Computed values

According to DFT-r2SCAN, a (1 0 1)-oriented surface of Sr3Cu2Fe2O5S2 (I4/mmm, #139) (FeO termination above O, from the bulk band edges) has an ionization potential of 4.65 eV.

At the DFT-r2SCAN level, a (0 1 1)-oriented surface of MgNb2O4 (Pbcm, #57) (Nb termination above 2 O, from the bulk band edges) shows an ionization potential of 3.34 eV.